Computed values

Q: What does HSE give for the (001) surface plane of Zr5Te4 (zirconium telluride) (I4/m) (7.6 Å film)?
A: The calculated VBM–CBM gap is 0.00 eV.

Q: What does GGA-PBEsol give for the (11-20) surface plane of Ti2Fe3Sb2 (titanium iron antimonide) (R3m) (8.3 Å film)?
A: The calculated VBM–CBM gap is 0.00 eV.

Q: What does r²SCAN give for the (11-20) surface plane of Ba-Pd-Zn compound Ba6Pd2Zn (P-31m) (15.7 Å film)?
A: The calculated VBM–CBM gap is 0.00 eV.

Task: estimate the LDA result for AuInSb (gold indium antimonide) (F-43m).
Answer: calculated VBM–CBM gap 0.00 eV